Computed values

## YCuIn5 (P4/mmm)
DFT-LDA results
computed energy band gap: 0.00 eV

## Zn2CdHgS3Se (Amm2)
hybrid DFT (HSE06) results
computed energy band gap: 1.57 eV

## BeZnCdTe3 (Cc)
hybrid DFT (HSE06) results
computed energy band gap: 2.50 eV

## Cs2K2OAt2 (I4/mmm), on the lattice of Cs2Rb2OAt2
PBE0 results
computed energy band gap: 2.87 eV